C9H8Cl2O in No. 14 by r2SCAN+rVV10 -> effective mass of holes at 10° to the a-axis 2.6 mₑ, effective mass of holes at 10° to the ab-plane normal 4.0 mₑ, hole eff. mass (b direction) 4.6 mₑ
Fe4Si3Ti in No. 123 by hybrid DFT (HSE06) -> calculated direct band gap 1.12 eV, calculated Eg^SOC 1.09 eV, calculated direct gap Eg,dir with spin-orbit coupling included 1.09 eV